Compound & Space group & System & Theory & Result \\
\hline
monoclinic N2O5S3 & No. 14 & (111) slab & r²SCAN+rVV10 & surface energy 0.17 J/m2 \\
triclinic AsAu12Bi16La11 & No. 1 & - & PBEsol & volume 27.0 Å³/atom \\